DFT results

Crystal	Space group	System	Theory	ΔEf [eV]
Cs2CuF6	Fm-3m	neutral missing cesium atom, 36-atom supercell, elemental reference states	DFT (PBEsol)	6.47